compound	symmetry	case	theory	remark	result
amorphous HfO2 on amorphous InGaZn4O7	-	Hf atom (bonded to 6 O at 2.00 to 2.17 Å; 5.7 Å into the amorphous HfO2 from the interface) in a stack	r2SCAN ΔSCF on HSE06 geometries	atoms' shifts narrowly missed their lab check; one small model of the interface; the frozen core made Hf's shifts 21% too large in test molecules	ΔE$_B$(Hf 4f) referenced to the average line position inside the a-HfO$_2$ layer 0.00 eV
ZnO:Hf (P6₃mc) with [Hf] = 8.8×10²⁰ cm⁻³ (2.08% of Zn sites)	-	neutral dopants arranged periodically, fixed undoped r2SCAN cell, without spin-orbit interaction	TASK on r2SCAN geometries	the same calculation in HSE06 missed its lab check	theoretical shift in band-gap energy when the undoped host is given as many electrons, balanced by a uniform positive background charge -0.093 eV; optical gap widening in a charged cell of the undoped host with as many extra electrons and a uniform positive background 1.509 eV; electron optical mass in the jellium-doped pure host at equal carrier density 0.503 mₑ; Drude plasma frequency of the pristine host with the same electron concentration and a uniform compensating background 2.20 eV
AlCl_ads + H_ads → Al_ads + HCl_ads on the (111) surface of iridium	-	-	optB88-vdW//rev-vdW-DF2	this method puts whole depositions too far uphill	energy change of the surface reaction, each species adsorbed on its own 2.20 eV
NH$_2$/NH-terminated amorphous Si$_3$N$_4$ (4.3 NH$_2$/nm², 4.3 NH/nm²)	-	reaction [C2F3O2]* + HfCp(NMe2)3 → NMe2* + [C2F3O2]Hf(C5H5)(NMe2)2 (HfCp(NMe2)3 = (cyclopentadienyl)tris(dimethylamido)hafnium) at a full inhibitor layer of CF3COOH (bound by CF3COOH + NH2* → C2O2F3* + NH3; 3.4 per nm²), less one molecule per cell,, lateral cell area: 1.16 nm²	rev-vdW-DF2//r2SCAN+rVV10	not checked against measurements; a higher saddle may lie on the way; an unconfirmed saddle; its edge-sharing tetrahedra may be unusually reactive; one patch of a glass that a learned potential made; the slab has a lower form	TS energy relative to separated reactants 2.45 eV; activation energy E$_a$ referenced to the adsorbed state 3.34 eV
Si(100)(2×1) with two F atoms per dimer (one on each Si)	-	etch step F2(g) → F (on a further Si and a further Si) + F (on a further Si), with the surface's Si-Si parted (the first reaction of F2 near the Si-O back bond of (*O)2(*SiF)SiF; O inserted in two of its back bonds), periodic slab with a lateral area of 1.18 nm²	RPBE//r2SCAN+rVV10	not checked against measurements	initial-state adsorption energy E$_{ad}$ (negative for binding) 0.12 eV; relative energy of the product (separated reactants = 0) -4.87 eV
amorphous In-Ga-Zn-O (In:Ga:Zn = 2:1:1)	-	O atom (bonded to 3 In and 1 Ga; to 2 In and 1 Ga without the defect; 2.68 Å from the defect) at interstitial H (charge -1; as H on metal; nearest metals In at 1.8 Å, Ga at 2.4 Å, In at 2.6 Å, In at 3.2 Å and Zn at 3.4 Å)	DFT (r2SCAN)	not checked against measurements; a learned potential made the glass; usually not the lowest form at this charge; includes a lasting rearrangement of the glass; without the cell's charged background, about 0.2 eV higher per unit of positive charge; with the core hole its sign may differ	O 1s BE shift (initial state only) vs. mean O BE of the defect-free film -0.02 eV; ΔE$_B$(O 1s, initial state) with respect to the same site in the defect-free cell 0.23 eV
monolayer HfSe2 on a polar monolayer of α-In2Se3-type Ga2Se3	-	1×1 on 1×1 cells, the polar layer strained to fit, the polar layer's dipole away from HfSe2, which lies on its sixfold side	r2SCAN+rVV10	not checked against measurements	interlayer E$_{bind}$ 17.51 meV Å⁻²; interlayer distance between facing atomic planes 3.150 Å; 2D electron density gained by HfSe$_2$ from the polar layer -0.76 ×10¹² cm⁻²
H-doped Σ3 (111)[1$\bar{1}$0] coherent twin grain boundary of fcc Cu	-	interstitial site, solute coverage 3.01 atoms/nm²	DFT (r2SCAN)	the solute's site lies off the boundary plane	d$_{min}$(H-Cu) 1.82 Å; H solute Bader net charge -0.28 e; grain boundary expansion relative to the clean boundary, measured along the boundary normal 0.04 Å
NH$_2$-terminated α-cristobalite SiO$_2$(101) (4.9 NH$_2$/nm²)	-	band of the symmetric N-H stretch of weakly hydrogen-bonded NH2 bonded to Si (the lower in wavenumber of 2 such; 4 modes per cell) at the reacting site before the step N-H* + HfCl4 → N-HfCl3* + HCl, lateral cell size 1.6 nm²	rev-vdW-DF2	not checked against measurements; one of several forms of this termination	I$_{IR}$ per cell (E ⊥ surface) 15 km/mol
bare Mo(110)	-	surface Mo atom (bonded to 10 Mo, and to C and Hf of the adsorbate; level with the adsorbate-free surface's top heavy atom; one of 2 alike) beside intact adsorbed HfCp2Me2, coverage 0.89 per nm²	r2SCAN ΔSCF on r2SCAN+rVV10 geometries	its lab check passed, but had no case like this; partly dissociated, with a bond stretched by over 18%; at best metastable, as a reacted form is lower	Fermi-referenced Mo 3d5/2 XPS binding energy calibrated to a single measured peak 227.58 eV; binding energy offset of the molybdenum 3d5/2 photoemission peak from the substrate's own peak -0.31 eV; initial-state contribution to the Mo 3d5/2 core-level shift relative to the substrate peak -0.30 eV; final-state contribution to the Mo 3d5/2 core-level shift relative to the substrate peak -0.01 eV
amorphous porous organosilicate (SiCOH) with a 2:3 molar ratio of methyl groups to silicon (Si$_{27}$C$_{18}$O$_{45}$H$_{54}$ structural model)	-	reaction Si-O + HF → Si-F + H-O of one molecule with one Si-O bond, at one 1.63 Å bond selected for a low product energy, attacked Si coordinated by 3 O and 1 C, leaving O by 2 Si, Si–O–Si angle 138°	r2SCAN+rVV10	this method missed its lab check on reaction energies; the glass is a bond-switching model	energy of reaction from the separated gas molecule and glass, negative when energetically favored -0.67 eV
ordered Hf$_{0.5}$Zr$_{0.5}$O$_2$	P2$_1$, monoclinic	P$_{\mathrm{i}}$, ordered alloy	hybrid DFT (HSE06)	a lower state may be missing; the host's gap may be too narrow; this method missed its lab check	(+3/+1) CTL above the VBM 3.44 eV; (+3/+1) CTL below the CBM 2.30 eV; (+1/−1) CTL above the VBM 3.82 eV; (+1/−1) CTL below the CBM 1.93 eV